Computed values

## hexagonal Laves phase Mn2Co3Ge [P63/mmc]
PBE results
average volume per atom: 12.7 Å^3/atom

## Mg3ZnO4 [Cmmm]
SevenNet-l3i5 (machine-learned potential) results
total-energy difference E − E_P4/mmm: -0.42 meV per atom

## bismuth nickelate [R3c]
SevenNet-l3i5 (machine-learned potential) results
remark: doubtful: it relaxed to a cell whose proportions differ from the given one's by over 8%
bulk modulus B: 110 GPa

## Mn3NiGe2O8 [Imma]
PBE+U results
magnetic moment: 0.21 μB per atom